Relaxed structures from a DFT study of N on O's site next to a vacancy of O in Cu2O (Pn-3m)

They can include metastable forms, forms that only their symmetry keeps from distorting, and reference structures, such as a clean host or a free molecule. Many lattices were held, and may come from another functional. Learned potentials proposed many of the starting structures, and made any amorphous part.

A supercell with the defect (48 Cu, 1 N and 22 O atoms, net moment 1 μB), relaxed in r2SCAN:
71
Lattice="8.494 -4.247 -4.247 -8.494 -4.247 -4.247 4.247 4.247 -8.494" pbc="T T T"
O 5.315 -3.189 -15.917
O 3.069 -5.156 -13.909
O -0.967 -1.208 -13.936
Cu 2.097 -6.278 -12.777
Cu -0.001 -4.224 -12.753
Cu 4.206 -4.189 -12.811
Cu 2.107 -2.126 -12.778
Cu 6.481 -2.065 -12.718
Cu 8.707 0.172 -12.536
O 1.051 -3.162 -11.683
O 5.341 -3.176 -11.731
Cu 10.414 0.195 -10.809
Cu 2.122 -4.236 -10.635
Cu -0.005 -2.105 -10.603
Cu 4.268 -2.119 -10.645
Cu 8.512 -2.045 -10.639
Cu -2.122 -0.003 -10.594
Cu 2.089 0.003 -10.633
Cu 6.432 0.012 -10.615
O 3.18 -5.302 -9.567
O 3.203 -1.046 -9.566
O -1.209 -5.449 -9.45
O 7.406 -1.073 -9.498
O -1.045 -1.041 -9.52
Cu 0.006 -8.485 -8.496
Cu 2.115 -6.364 -8.498
Cu -0.078 -4.337 -8.481
Cu 4.235 -4.257 -8.471
Cu -2.119 -2.126 -8.49
Cu 2.109 -2.143 -8.53
Cu 4.245 0.032 -8.46
Cu 0.032 0.083 -8.472
Cu 6.425 2.089 -8.525
Cu 2.109 2.198 -8.491
Cu 6.356 -2.116 -8.413
O 1.039 -3.237 -7.468
N 1.051 1.176 -7.452
O -3.194 -3.195 -7.441
O 5.284 -3.201 -7.381
O 5.322 1.106 -7.382
Cu -0.03 -6.384 -6.388
Cu -2.148 -4.287 -6.389
Cu -0.004 -2.153 -6.373
Cu -4.256 -2.123 -6.384
Cu -2.092 0 -6.394
Cu 2.09 0.143 -6.391
Cu 4.161 2.201 -6.408
Cu 4.242 -6.303 -6.336
Cu 2.162 -4.215 -6.344
Cu 6.379 -4.242 -6.33
Cu 8.442 -2.164 -6.297
Cu 4.227 -2.116 -6.336
Cu 6.319 -0.042 -6.296
O 3.145 -0.999 -5.356
O -1.05 -5.299 -5.308
O -1.05 -1.067 -5.281
O 3.301 -5.149 -5.213
Cu -4.251 -4.323 -4.326
Cu 0.039 -4.246 -4.265
Cu 2.169 -2.111 -4.265
Cu -2.164 -2.136 -4.247
Cu 0.031 0.009 -4.209
Cu 4.238 -0.019 -4.248
Cu 6.168 -2.309 -4.037
O -3.275 -3.198 -3.204
O 1.126 -3.198 -3.209
O 1.101 1.109 -3.145
Cu 4.431 -2.318 -2.325
Cu 0.057 -2.13 -2.159
Cu 2.189 -0.039 -2.152
O -0.999 -1.071 -1.097

A supercell with the defect (48 Cu, 1 N and 22 O atoms, net moment 1 μB), relaxed in HSE06:
71
Lattice="8.494 -4.247 -4.247 -8.494 -4.247 -4.247 4.247 4.247 -8.494" pbc="T T T"
O 5.336 -3.193 -15.892
Cu 4.227 -2.137 -14.874
Cu 8.5 -2.094 -14.811
O 3.08 -5.163 -13.896
O -0.979 -1.194 -13.922
Cu 2.099 -6.294 -12.79
Cu 4.219 -4.2 -12.794
Cu 2.109 -2.124 -12.777
Cu -0.006 -0.071 -12.808
Cu -0.002 -4.208 -12.725
Cu 6.499 -2.102 -12.708
Cu 8.685 0.159 -12.558
O 1.066 -3.155 -11.666
O 5.348 -3.179 -11.715
O 0.99 1.044 -11.696
Cu 10.428 0.181 -10.811
Cu 2.127 -4.246 -10.625
Cu 0.011 -2.105 -10.579
Cu 4.275 -2.116 -10.631
Cu 8.491 -2.012 -10.619
Cu -2.091 -0.004 -10.573
Cu 2.103 0.005 -10.626
Cu 6.414 0.02 -10.607
O 3.189 -5.327 -9.577
O 3.207 -1.044 -9.554
O -1.194 -5.433 -9.464
O -1.018 -1.037 -9.483
O 7.396 -1.042 -9.477
Cu 0.024 -8.471 -8.485
Cu 2.135 -6.381 -8.49
Cu -0.067 -4.327 -8.488
Cu 4.237 -4.271 -8.489
Cu -2.121 -2.132 -8.49
Cu 2.117 -2.139 -8.513
Cu 4.241 0.042 -8.454
Cu 6.412 2.104 -8.515
Cu 2.12 2.233 -8.507
Cu 6.342 -2.118 -8.425
Cu 0.036 0.12 -8.445
O -3.213 -3.223 -7.477
O 1.045 -3.24 -7.462
N 1.045 1.241 -7.451
O 5.275 -3.211 -7.395
O 5.314 1.113 -7.377
Cu -2.159 -4.294 -6.412
Cu -4.258 -2.147 -6.406
Cu 0.003 -2.148 -6.376
Cu 4.207 -2.131 -6.355
Cu -2.084 0 -6.385
Cu 2.049 0.132 -6.433
Cu 4.157 2.191 -6.393
Cu 2.157 -4.237 -6.348
Cu 6.376 -4.235 -6.339
Cu 8.455 -2.146 -6.311
Cu 6.325 -0.031 -6.302
O 3.105 -1.015 -5.393
O -1.063 -5.3 -5.323
O -1.041 -1.067 -5.281
O 3.285 -5.188 -5.224
Cu 0.018 -4.249 -4.266
Cu 2.152 -2.127 -4.279
Cu 4.207 -0.035 -4.288
Cu -2.148 -2.139 -4.243
Cu 0.036 0.02 -4.219
Cu 6.172 -2.302 -4.068
O 1.111 -3.204 -3.212
O 1.103 1.109 -3.153
Cu 4.409 -2.305 -2.322
Cu 0.052 -2.125 -2.16
Cu 2.182 -0.036 -2.151
O -0.983 -1.039 -1.101

A supercell with the defect (48 Cu, 1 N and 22 O atoms, net moment 1 μB), relaxed in PBEsol:
71
Lattice="8.494 -4.247 -4.247 -8.494 -4.247 -4.247 4.247 4.247 -8.494" pbc="T T T"
O 5.31 -3.181 -15.907
O 3.079 -5.164 -13.905
O -0.969 -1.198 -13.93
Cu 2.099 -6.28 -12.778
Cu 0.016 -4.216 -12.778
Cu 4.207 -4.192 -12.802
Cu 2.11 -2.122 -12.787
Cu 6.467 -2.063 -12.713
Cu 8.703 0.16 -12.54
O 1.058 -3.161 -11.692
O 5.338 -3.179 -11.722
Cu 10.417 0.187 -10.803
Cu 8.523 -2.05 -10.654
Cu 2.123 -4.242 -10.644
Cu -0.001 -2.108 -10.61
Cu 4.265 -2.122 -10.638
Cu -2.131 -0.006 -10.591
Cu 2.088 0.003 -10.628
Cu 6.44 0.017 -10.614
O 3.176 -5.311 -9.572
O 3.203 -1.047 -9.564
O -1.201 -5.438 -9.451
O -1.052 -1.051 -9.528
O 7.419 -1.075 -9.51
Cu -0.012 -8.469 -8.48
Cu 2.109 -6.363 -8.498
Cu -0.074 -4.328 -8.478
Cu 4.234 -4.262 -8.481
Cu -2.126 -2.137 -8.499
Cu 2.108 -2.141 -8.528
Cu 4.252 0.029 -8.464
Cu 0.032 0.068 -8.484
Cu 6.427 2.09 -8.526
Cu 2.096 2.201 -8.488
Cu 6.367 -2.113 -8.421
O 1.04 -3.231 -7.462
N 1.052 1.156 -7.46
O -3.202 -3.208 -7.45
O 5.287 -3.2 -7.397
O 5.327 1.103 -7.387
Cu -0.037 -6.375 -6.382
Cu -6.305 -4.281 -6.399
Cu -2.15 -4.286 -6.391
Cu -4.266 -2.137 -6.392
Cu -0.002 -2.149 -6.366
Cu -2.097 -0.001 -6.384
Cu 2.095 0.136 -6.393
Cu 4.175 2.202 -6.408
Cu 4.242 -6.301 -6.341
Cu 2.157 -4.22 -6.345
Cu 6.372 -4.233 -6.328
Cu 8.445 -2.158 -6.296
Cu 4.232 -2.127 -6.34
Cu 6.324 -0.042 -6.3
O 3.143 -1.017 -5.362
O -1.046 -5.282 -5.302
O -1.046 -1.064 -5.276
O 3.292 -5.159 -5.218
Cu -4.245 -4.316 -4.325
Cu 2.173 -2.116 -4.254
Cu 0.039 -4.232 -4.249
Cu -2.161 -2.133 -4.247
Cu 0.031 0.015 -4.204
Cu 4.238 -0.048 -4.25
Cu 6.17 -2.304 -4.043
O -3.269 -3.194 -3.203
O 1.121 -3.184 -3.188
O 1.101 1.113 -3.143
Cu 4.422 -2.319 -2.32
Cu 0.053 -2.112 -2.141
O -1.011 -1.055 -1.083

A supercell with the defect (48 Cu, 1 N and 22 O atoms, net moment 1 μB), relaxed in RPBE:
71
Lattice="8.494 -4.247 -4.247 -8.494 -4.247 -4.247 4.247 4.247 -8.494" pbc="T T T"
O 5.348 -3.174 -15.878
O 3.064 -5.124 -13.925
O -0.966 -1.225 -13.944
Cu 2.107 -6.267 -12.798
Cu 4.212 -4.203 -12.793
Cu -2.061 -2.154 -12.754
Cu 2.116 -2.104 -12.801
Cu -0.006 -4.24 -12.736
Cu 6.471 -2.077 -12.711
Cu 8.698 0.158 -12.547
O 5.355 -3.206 -11.708
O 1.052 -3.137 -11.711
O 0.94 1.05 -11.689
O 5.44 1.024 -11.679
Cu 10.408 0.205 -10.82
Cu 2.114 -4.223 -10.661
Cu -0.009 -2.116 -10.598
Cu 4.284 -2.128 -10.633
Cu 8.497 -2.043 -10.636
Cu -2.101 -0.012 -10.563
Cu 2.098 0.023 -10.641
Cu 6.464 -0.033 -10.573
Cu -0.036 -6.402 -10.544
O 3.169 -5.305 -9.602
O 3.232 -1.016 -9.578
O -1.044 -1.074 -9.484
O -1.214 -5.474 -9.44
O 7.399 -1.136 -9.432
Cu 2.118 -2.113 -8.555
Cu 2.124 -6.359 -8.499
Cu -0.077 -4.329 -8.508
Cu 4.219 -4.275 -8.485
Cu -2.149 -2.157 -8.482
Cu 4.27 0.05 -8.452
Cu 0.032 0.089 -8.484
Cu 2.134 2.246 -8.534
Cu 6.327 -2.17 -8.362
O -3.236 -3.248 -7.464
O 1.036 -3.214 -7.507
N 1.028 1.252 -7.522
O 5.338 1.116 -7.351
O 5.239 -3.249 -7.338
Cu 2.037 0.195 -6.453
Cu -0.002 -6.354 -6.366
Cu -6.3 -4.284 -6.395
Cu -2.16 -4.295 -6.396
Cu 2.132 -4.215 -6.367
Cu -4.272 -2.142 -6.411
Cu 0.005 -2.146 -6.379
Cu -2.098 -0.033 -6.351
Cu 4.172 2.217 -6.39
Cu 4.212 -6.297 -6.327
Cu 6.388 -4.256 -6.31
Cu 4.181 -2.116 -6.344
Cu 6.329 -0.054 -6.285
O 3.067 -0.975 -5.424
O -1.031 -5.258 -5.302
O 3.268 -5.131 -5.211
O -1.029 -1.086 -5.246
Cu -4.269 -4.325 -4.327
Cu 2.172 -2.11 -4.281
Cu 4.182 -0.044 -4.291
Cu -8.438 -4.222 -4.233
Cu 0.065 -4.231 -4.237
Cu -2.163 -2.152 -4.227
Cu 0.05 0.019 -4.196
Cu 6.145 -2.31 -4.048
O 1.126 1.129 -3.146
Cu 4.417 -2.324 -2.337
Cu 0.111 -2.145 -2.157
O -0.923 -1.05 -1.111
